First-principles data

Calculations on hcp Ca (P63/mmc, #194) with r²SCAN + Boltzmann transport with electron-phonon scattering (remark: this method missed its lab check on Hall coefficients for a constant mean free path; the functionals disagree on the Hall coefficient's sign) yield a weak-field ordinary Hall coefficient at 295 K with the magnetic field along the a axis of -0.708 ×10⁻¹⁰ m³/C, an ordinary Hall coefficient R_0 in the low-field limit (T = 295 K, H ∥ c, negative for electrons) of 0.045 ×10⁻¹⁰ m³/C, an ordinary Hall coefficient R_0 in the weak-field limit at 295 K, averaged over directions (negative for electron-like carriers) of -0.457 ×10⁻¹⁰ m³/C and a μ_Hall (295 K, e-ph scattering only, from direction-averaged quantities) of 5.7 cm²/(V s).